DFT results

When Si: the Si(001) surface with 2 Sn and 2 H added, structure 32de52 is calculated with PBEsol, the energy from the start is -0.68 eV. When HfO2: monoclinic HfO2 with 1 Al and 1 N added, and 1 Hf and 2 O removed, in charge state −2, structure 9db494 is calculated with r2SCAN meta-GGA, the energy from the start is -0.25 eV. When GaN: GaN with 2 Ga and 1 Mg added, in charge state +2, structure 4e0b75 is calculated with PBEsol, the energy from the start is -0.50 eV. We ran r2SCAN meta-GGA on In2O3: In2O3 with 2 Ga, 1 O and 1 Si added, and 3 In removed, in charge state −1, structure f582bc and found that its energy from the start is -0.55 eV. We ran PBEsol on SiO2: α-quartz with 1 N and 3 O added, in charge state −1, structure 5fa70c and found that its energy from the start is -7.90 eV. When SiC: 4H-SiC with 3 H added and 1 Si removed, in charge state +1, structure 67870a is calculated with PBEsol, the energy from the start is -2.31 eV. When Al2O3: α-Al2O3 with 1 N added and 3 O removed, in charge state +1, structure 148709 is calculated with PBEsol, the energy from the start is -0.08 eV. When ZrO2: monoclinic ZrO2 with 1 Nb added, and 1 O and 1 Zr removed, in charge state +1, structure 3b37d9 is calculated with PBEsol, the energy from the start is -0.54 eV.